Simulation summary

Formula; Space group; System; Theory; Density of states within about 0.4 eV of the Fermi level [states/eV per atom]
Y8IrSi15; P-6m2; -; r²SCAN+rVV10; 0.384
tetragonal MgY2Ag5; I4/mmm; La incorporated on the Y sublattice (La_Y), substituted fraction x = 1/8; DFT (LDA); 0.569